{"compound": "a Si vacancy near the interface of nitrided SiO2 on the polar faces of 4H-SiC", "system": "0.6 Å into the 4H-SiC from interface 1, the Si face, (0001), of 4H-SiC against nitrided SiO2, at a site bonded to 3 C + 1 N, Fermi level at the VBM of 4H-SiC, against Si", "method": "hybrid DFT (HSE06)", "remark": "one site in one model; not checked against measurements", "formation energy (charge -2) [eV]": 11.90, "formation energy (charge -3) [eV]": 14.87, "formation energy (charge -4) [eV]": 18.37}
{"compound": "HfF₄(100) carrying one additional HfF₄ formula unit", "system": "reaction Hf(NMe2)* + 3 F* → HfF3(NMe2)(g) at the added Hf atom (originally bonded to 6 F), 1.52 nm² supercell", "method": "HSE06-D3(BJ)//r2SCAN+rVV10", "remark": "not checked against measurements", "desorption energy of the etch product [eV]": 2.01}
{"compound": "Si2N2O", "space_group": "Cmc21", "system": "B on Si's site next to F on O's site, in its lowest form at each charge", "method": "DD-r2SCAN", "remark": "not checked against measurements", "lowest principal value of the elastic dipole (positive if it expands the crystal) (charge 0) [eV]": -6.9, "middle principal value of the elastic dipole (positive if it expands the crystal) (charge 0) [eV]": -3.4, "highest principal value of the elastic dipole (positive if it expands the crystal) (charge 0) [eV]": 4.7}
{"compound": "HfF4(100)", "system": "reaction Hf(OH)4* → Hf vacancy + Hf(OH)4(g) at a top Hf atom (originally bonded to 6 F), 1.52 nm² cell", "method": "HSE06-D3(BJ)//r2SCAN+rVV10", "remark": "not checked against measurements", "desorption energy of the etch product [eV]": 4.26}
{"compound": "AlSb", "space_group": "F-43m", "system": "C on Al's site, charge -1", "method": "DFT (PBEsol)", "remark": "its small supercell probably lowers the symmetry; from a small supercell, whose images affect the defect strongly", "distance from C to Sb (the 4 nearest Sb) [Å]": 2.36, "stretching force constant between C and Sb (the 4 nearest Sb) [eV/Å²]": 3.7}
{"compound": "AlN", "system": "Al vacancy neighboring a substitutional Mg impurity at the Al site (V_Al–Mg_Al), charge 0, spin 1, about Cs symmetry, nucleus: Al with 4 N at 1.85 to 1.90 Å, 4.65 Å from the atom with the most spin, mean of 2 alike", "method": "hybrid DFT (HSE06)", "remark": "the ground state is unsure; may be spin-contaminated; the isotropic part lacks core polarization", "principal ²⁷Al hyperfine value (smallest in size) [MHz]": 13.3, "principal ²⁷Al hyperfine value (middle in size) [MHz]": 15.0, "principal ²⁷Al hyperfine value (largest in size) [MHz]": 16.2}
{"compound": "interstitially incorporated Co in amorphous Zn₂SiO₄", "system": "charge: +2, configurational average over supercells", "method": "PBEsol on r2SCAN geometries", "remark": "not checked against measurements; a learned potential made the glass", "barrier to migrate 10 Å from its lowest site [eV]": 1.67}
{"compound": "O interstitial near the amorphous Al₂O₃/amorphous In₃GaZn₂O₈ interface", "system": "1.4 Å into the amorphous Al2O3 from interface 2, bonded to 1 Al + 2 O at charge +2, bonded to 3 Al + 1 In at charge -2, Fermi level at the VBM of amorphous In3GaZn2O8, against O2 molecules", "method": "HISS", "remark": "one site in one model; not checked against measurements", "formation energy (charge +2) [eV]": 0.06, "formation energy (charge +1) [eV]": 0.47, "formation energy (charge 0) [eV]": 1.06, "formation energy (charge -1) [eV]": 3.20}
{"compound": "Si DB backed by three Si atoms near the Si(001)/HfO₂ interface", "system": "0.6 Å into the Si from interface 1, the upper (001) face of Si against HfO2, total charge 0, reaction: Si-F + H2O → Si-OH + HF", "method": "HSE06 + transition-state theory with a kT/h prefactor", "remark": "one path at one site in one model; the bonds that change differ from those named; an end point may not be fully relaxed; more than one step, with one saddle converged; not checked against measurements", "log10 of the zero-point-corrected forward rate per second (at 125 °C)": 1.8, "log10 of the zero-point-corrected forward rate per second (at 400 °C)": 6.6}
{"compound": "bixbyite In₂O₃", "system": "substitutional Se impurity at the O site (Se_O), total spin moment of 0 μB in the +2 charge state and 1 μB in the +1 charge state", "method": "hybrid DFT (HSE06)", "remark": "one charge is never the lowest (negative U); the host also self-traps holes; such barriers missed their lab check, and real ones can be far lower", "classical capture barrier from the configuration-coordinate curves (hole capture at charge +1) [eV]": 0.01}
{"compound": "bare amorphous Al₂O₃ substrate", "system": "surface O atom (bonded to 2 Al, and to Zn of the adsorbate; 0.3 Å below the adsorbate-free surface's top heavy atom) beside intact adsorbed ZnEt2, at a coverage of 0.90/nm²", "method": "r2SCAN ΔSCF on r2SCAN+rVV10 geometries", "remark": "its lab check passed, but had no case like this; one small patch, and a learned potential made the glass; at best metastable, as a reacted form is lower; a bond of the surface opens", "core-level O 1s binding energy (from the vacuum level of the adsorbate-free surface, calibrated to one measured line) [eV]": 536.32, "core-level O 1s binding-energy shift (relative to the substrate's own line) [eV]": -0.55, "initial-state part of the O 1s shift (relative to the substrate's own line) [eV]": -0.21, "final-state (screening) part of the O 1s shift (relative to the substrate's own line) [eV]": -0.34}
{"compound": "amorphous indium gallium zinc oxide with an atomic ratio of In:Ga:Zn = 1:3:6", "system": "13 non-hydroxyl O atoms (those within 4 Å of the defect) at interstitial H (charge +1; as a hydroxyl; nearest metals Zn at 2.4 Å, Zn at 2.4 Å, Zn at 2.5 Å, In at 2.8 Å and Ga at 2.8 Å)", "method": "DFT (r2SCAN)", "remark": "not checked against measurements; a learned potential made the glass; includes a lasting rearrangement of the glass; without the cell's charged background, about 0.2 eV higher per unit of positive charge", "mean initial-state O 1s binding-energy shift (relative to the same atoms without the defect) [eV]": 0.11}